Computed values

According to r2SCAN+rVV10, F-43m AlSb(110) on P-4m2 CdZnTe2(100) [zincblende (110)], fit 2 (remark: not checked against measurements) has a hole barrier from AlSb into CdZnTe2 of 0.27 eV and an electron barrier from CdZnTe2 into AlSb of 0.41 eV.
At the r2SCAN+rVV10 with HSE06 band edges level, an AgInO2(01-12) (R-3m)/Sr3SiO5(101) (P4/ncc) heterostructure shows a hole barrier from AgInO2 into Sr3SiO5 of 0.48 eV and an electron barrier from Sr3SiO5 into AgInO2 of -3.51 eV.
According to r2SCAN+rVV10 with HSE06 band edges, R3m MoS2(0001) on P63/mmc InSe(0001) has a hole barrier from MoS2 into InSe of 0.19 eV and an electron barrier from InSe into MoS2 of 0.48 eV.
According to r2SCAN+rVV10 with HSE06 band edges, a La4Ti3O12(0001) (R-3)/InGaO3(0001) (P6_3/mmc) heterostructure has a hole barrier from La4Ti3O12 into InGaO3 of 0.38 eV and an electron barrier from InGaO3 into La4Ti3O12 of 1.58 eV.